Computed values

When gaseous W(CO)5(thf)⁺ (doublet, cation of: pentacarbonyl(tetrahydrofuran)tungsten) is calculated with ωB97X-D3(BJ), the largest C-W-O angle is 180 degrees.